Calculated properties

1. TaZr2TiN2 (space group #38): r²SCAN formation enthalpy -1.28 eV per atom
2. ordered Ba0.25Ca0.75S (space group #123), under an applied pressure of 2 GPa: MACE-MPA-0 (machine-learned potential) cell volume per atom 25.4 Å^3/atom
3. RbTcF6 (space group Fm-3m): WC (remark: doubtful: the average over energy may be far from the value at the Fermi level itself, and can even change the other way) DOS near EF (about ±0.2 eV) 2.085 states/eV per atom
4. MgCd2ZnS4 (space group #111): r²SCAN lowest optical phonon frequency at Γ (imaginary shown as negative) 56.33 cm^-1, Tr(κL)/3 at 300 K 10.50 W/m-K, lattice thermal conductivity perpendicular to the c axis at 300 K 11.12 W/m-K, c-axis lattice thermal conductivity at 300 K 9.250 W/m-K, κl,avg (300 K, no isotope scattering) 10.94 W/m-K
5. GaSbTe3 (space group #11): LDA calculated band gap Eg 0.00 eV
6. BaTa2Se6 (space group #162): HSE12s calculated smallest direct gap 1.778 eV, harmonic mean of the directional hole effective masses 0.511 m_e, G_VRH 10.27 GPa, Hill-averaged Young's modulus 28.08 GPa, c11 77.97 GPa, c12 45.43 GPa
7. HfAu4Zn3 (space group P4/mmm): r²SCAN+SOC DOS near EF (about ±0.2 eV) 0.402 states/eV per atom
8. ZrTaSi (space group I4/mmm): HSE12 calculated band gap Eg 0.00 eV
9. HfTi5N6 (space group #187): HSE06 calculated band gap Eg 0.00 eV
10. HfGeO4 (space group I-4m2): GGA-PBEsol lowest optical phonon frequency at Γ (imaginary shown as negative) 139.8 cm^-1, direction-averaged optical dielectric constant 4.279, Tr(κL)/3 at 300 K 13.17 W/m-K, lattice thermal conductivity perpendicular to the c axis at 300 K 14.81 W/m-K, κl,avg (300 K, no isotope scattering) 13.25 W/m-K, mean long-wavelength refractive index 2.068
11. ordered Zn0.5Hg0.5Se (space group #8): Stillinger-Weber (force field) polycrystalline shear wave velocity 1.795 km/s, Debye temperature from elastic constants 204.1 K
12. GaB4P4Sb (space group #44): PET-OMAD-S (machine-learned potential) G_VRH 85.53 GPa, Hill-averaged Young's modulus 210.3 GPa, ν_VRH 0.229, calculated Vickers hardness (empirical relation) 12.91 GPa, longitudinal wave speed cL in a polycrystal 7.612 km/s, polycrystalline shear wave velocity 4.512 km/s